Calculated properties

1. Sn2MoO6 in P42/mnm, (101) surface: r2SCAN specific surface energy 0.54 J m⁻²
2. V2RuGe in Ama2, (131) surface: r2SCAN specific surface energy 2.38 J m⁻²
3. AlN4Ti3 in #221, (100)-oriented surface: r2SCAN specific surface energy 1.39 J m⁻²
4. Ag5Li2Mg2 in #2, (2-10)-oriented surface: r2SCAN specific surface energy 0.87 J m⁻²